Simulation summary

1. thermal AB-cycle ALD of NiSi (A = NiCl2, B = SiH2I2) on Ni/Si-terminated NiSi(111), doses: 10 Pa for 2 s then 100 Pa for 10 s, with 5 s purges: a mean-field microkinetic model on r2SCAN+rVV10//rev-vdW-DF2 (worse than guessing on published processes) (remark: this model missed its lab check; growth may be false or begin too cold, as the functionals may put it too far downhill; growth from the precursor alone may be false; some by-products' volatility is assumed; no growth of NiSi, with solid NiCl2 favoured) net Ni growth per cycle (200 °C) 0.00 atoms/nm², net Si growth per cycle (200 °C) 0.00 atoms/nm²